At the B3LYP-D4/C-PCM with no outer waters level, aqueous [Zr(C2H4NO2)2(OH)3]⁻ (pentagonal bipyramidal, singlet, ligand bound by 2 amine N and 2 carboxyl O; ligand, in any protonation state: glycinate) shows a shortest distance from Zr to a coordinated carboxyl O atom of 2.236 angstrom, a max r(Zr–O) for bound carboxyl O of 2.266 angstrom, a d(Zr–N_amine) of 2.412 angstrom, a d_min(Zr–OH) of 2.051 angstrom and a longest Zr–OH bond length of 2.069 angstrom.